MoNpSr2O6 (space group No. 14); r2SCAN+U; other spins edge below the valence band top 2.23 eV; other spins edge above the conduction band bottom 0.62 eV
TiCaBaF7 (space group No. 14); r2SCAN+U; other spins edge below the valence band top 3.83 eV; other spins edge above the conduction band bottom 0.64 eV
Co2Fe3WP6O24 (space group No. 146); r2SCAN+U; other spins edge below the valence band top 0.83 eV; other spins edge above the conduction band bottom 0.21 eV
CrYKCl6 (space group No. 15); r2SCAN+U+rVV10; other spins edge below the valence band top 2.44 eV; other spins edge above the conduction band bottom 1.48 eV
Ag2PdF8 (space group P21/c); DFT-r2SCAN; other spins edge below the valence band top 0.09 eV; other spins edge above the conduction band bottom 1.09 eV
NaLiIrF6 (space group P-31c); DFT-r2SCAN; other spins edge below the valence band top 0.28 eV; other spins edge above the conduction band bottom 2.79 eV
OsLiCsCl6 (space group No. 149); r2SCAN+rVV10; other spins edge below the valence band top 0.51 eV; other spins edge above the conduction band bottom 1.93 eV
C24H24FeN6O2Se2 (space group No. 2); r2SCAN+rVV10; other spins edge below the valence band top 1.56 eV; other spins edge above the conduction band bottom 0.07 eV
EuSrNa2F8 (space group No. 119); DFT-r2SCAN; other spins edge below the valence band top 0.13 eV; other spins edge above the conduction band bottom 4.00 eV
C16H12I2MnN8 (space group No. 15); r2SCAN+rVV10; other spins edge below the valence band top 0.98 eV; other spins edge above the conduction band bottom 0.07 eV
UGaRbCl6 (space group No. 163); r2SCAN+U; other spins edge below the valence band top 0.54 eV; other spins edge above the conduction band bottom 0.89 eV
CaMg2VF8 (space group Cmmm); r2SCAN+U; other spins edge below the valence band top 4.81 eV; other spins edge above the conduction band bottom 0.21 eV
MnMg3Tl4F12 (space group No. 229); r2SCAN+U; other spins edge below the valence band top 0.47 eV; other spins edge above the conduction band bottom 0.19 eV
Ca2CoReO6 (space group P21/c); r2SCAN+U; other spins edge below the valence band top 1.66 eV; other spins edge above the conduction band bottom 0.46 eV
MnZr2TaO8 (space group C2/m); r2SCAN+U; other spins edge below the valence band top 0.40 eV; other spins edge above the conduction band bottom 1.69 eV
VLiKCl6 (space group No. 5); r2SCAN+U+rVV10; other spins edge below the valence band top 0.54 eV; other spins edge above the conduction band bottom 0.84 eV